Compound & Space group & Case & Method & Remark & Result \\
\hline
clean vicinal Si(001)-2×1 with rebonded SB steps & - & reaction SiH2Cl2(g) → SiHCl2* + H* (dissociative adsorption) at the two atoms of the upper terrace's last dimer (bare Si and bare Si), 4.73 nm² cell & HSE06-D3(BJ)//r2SCAN+rVV10 & not checked against measurements; the steps were kept buckled, though a level form with spins is lower in some methods & E_ads before reaction (negative = bound) -0.71 eV; energy of reaction, from isolated reactants to product -2.37 eV \\
*CH2C(CH)O + *O → *CH2C(C)O + *OH on Ru(10-11) & - & - & harmonic transition-state theory on optB88-vdW//rev-vdW-DF2 & the same calculation in rev-vdW-DF2 missed its lab check on barriers & log₁₀(k1/s⁻¹), forward step, per site with θ = 1 for each adsorbed reactant, T = 200 °C -0.4; log₁₀(k1/s⁻¹), forward step, per site with θ = 1 for each adsorbed reactant, T = 300 °C 2.0; log₁₀(k1/s⁻¹), forward step, per site with θ = 1 for each adsorbed reactant, T = 400 °C 3.6; 300 °C reverse rate constant per site at unit coverages, log10(k/s⁻¹) 3.4 \\
amorphous Si2N2O with 1.7 NH2, 3.4 OH and 3.4 NH per nm² & - & reaction O-H* + HfCl4 → O-HfCl3* + HCl, 1.18 nm² cell, gas at 10 Pa & transition-state theory on optB88-vdW//r2SCAN+rVV10 & r2SCAN+rVV10 missed its lab check on sticking probabilities; includes a surface proton's move; its edge-sharing tetrahedra may be unusually reactive; one patch of a glass that a learned potential made; the adsorbed by-product has given its proton to another atom; the saddle may be that of another motion; the slab has a lower form & log10 of the site-normalised net rate (s⁻¹) at 150 °C, parallel reactions not considered 0.9; log10 of the site-normalised net rate (s⁻¹) at 250 °C, parallel reactions not considered 3.5; log10 of the site-normalised net rate (s⁻¹) at 350 °C, parallel reactions not considered 4.0; log10 of the site-normalised net rate (s⁻¹) at 450 °C, parallel reactions not considered 4.0 \\
SiO2 on Si(001) under 1.5% biaxial compression & - & O atom (bonded to 2 Si at 1.63 to 1.65 Å with an angle of 132°; 3.3 Å from the defect's centre; 1.8 Å into the amorphous SiO2 from the interface) at an O vacancy (charge 0; 0.4 Å into the Si from the interface) in a stack & HSE06 ΔSCF & atoms' shifts narrowly missed their lab check; one small model of the interface & O 1s XPS peak shift toward higher binding energy from the average position inside the amorphous SiO2 before the defect is introduced -0.75 eV \\
polar o-phase (Pca21) HfO2 (111) film with 5 layers of metal ions and vacuum on both sides & - & polar axis c, with 4 H2O taken up on each face per 45 Å² cell & PBEsol on r2SCAN+rVV10 geometries & not checked against measurements; includes the effect of the field from its faces' net charge & surface excess energy per unit area relative to the parent crystal and gaseous H2O at 0 K, averaged over both sides -0.260 J/m^2; total energy referenced to the bulk monoclinic (P21/c) crystal and isolated H2O molecules at T = 0 K -12.8 meV per cation \\
first-layer C_Si antisite with one dangling bond and three C nearest neighbors close to the SiO2 interface on the polar surfaces of 4H-SiC (model 4) & - & 0.9 Å into the 4H-SiC from interface 1, the Si face, (0001), of 4H-SiC against SiO2, total charge 0, reaction: C-H + HF → C-F + H2 & r2SCAN + harmonic transition-state theory & one path at one site in one model; an end point may not be fully relaxed; more than one step, with one saddle converged; a lower spin state wasn't relaxed; only H's modes are counted; no tunnelling; not checked against measurements & ratio of forward rate constants for H and D, kf(H)/kf(D), at 125 °C 9.9; ratio of forward rate constants for H and D, kf(H)/kf(D), at 400 °C 3.4; reverse-rate isotope ratio, H over D, at T = 125 °C 2.4; reverse-rate isotope ratio, H over D, at T = 400 °C 1.9 \\
interstitial O in amorphous InGaZnO4 (cooled at 3 K/ps) & - & at a site where it rests at charge 0 as a peroxide ion, with O bonded to Ga at 1.98 Å, In at 2.39 Å, In at 2.48 Å, and O bonded to Zn at 2.09 Å, Zn at 2.12 Å, Ga at 2.13 Å, Fermi level at the conduction band minimum, against ½O2 & DFT (r2SCAN) & a learned potential made the glass; not checked against measurements, and a related check on crystals missed; one site in one model & defect formation energy E^f[X^q] for q = 0 0.66 eV \\
amorphous InGa3Zn2O8 with an amorphous Al2O3 overlayer & - & O atom (bonded to 4 Al at 1.87 to 2.25 Å; 2.5 Å into the amorphous Al2O3 from the interface) in a stack & r2SCAN ΔSCF on HSE06 geometries & atoms' shifts narrowly missed their lab check; one small model of the interface; includes this model's interface dipole & O 1s binding energy shift relative to the average inside the amorphous InGa3Zn2O8 1.17 eV \\
a-Al2O3 (7.2 OH/nm²) & - & C atom (bonded to 3 H and N; one of 6 alike) of intact adsorbed Al(NMe2)3, coverage 0.90 per nm² & PBEsol ΔSCF on r2SCAN+rVV10 geometries & its lab check passed, but had no case like this; one small patch, and a learned potential made the glass; the surface is metastable, as it has a lower form; at best metastable, as a reacted form is lower; a bond of the surface opens & C 1s XPS peak position on a binding-energy scale zeroed at the adsorbate-free surface's vacuum level and calibrated with one measured line 290.63 eV \\
aqueous cleavage of the Si-O bond of Si(CH3)3-OSi(OH)3 (a cluster model of a silylated oxide or low-k film) by water (helped by H2SO4) & - & 3 further explicit waters, etchant at 1 mol/L, its parts already together, direct path with no adduct & PBE0-D3(BJ)/SMD//B3LYP-D4 & this method missed its lab check & effective activation Gibbs energy at 25 °C (maximum rise above the lowest preceding minimum, reactants included) 90.6 kJ mol⁻¹; log10(k_Eyring/s⁻¹) per bond at 25 °C with 1 mol/L pre-associated etchant -3.1 \\
cubic Mo & Im-3m & surface step with line direction [1-11] on the (110) plane, unreconstructed, one layer high, from the vicinal (6 5 -1) surface with terraces 14.1 Å wide & LDA on rescaled PBEsol geometries & the same calculation in r2SCAN+rVV10 missed its lab check & step energy per repeat unit along the edge 451 meV; formation energy per unit length of step edge 167.1 meV/Å \\
InP(110) (initially clean) + 8.2 HF(ads) per nm² & - & removal of one surface atom as InF3(g), 1.47 nm² cell & r2SCAN+rVV10 & not checked against measurements; a rebuilt layer, which a real surface needn't reach; an upper bound & energy required for removal at the least strongly held site found, any ligands being taken from the surface 3.99 eV \\